According to r2SCAN meta-GGA, Ge (space group I-42d) has a formation energy of 0.24 eV per atom.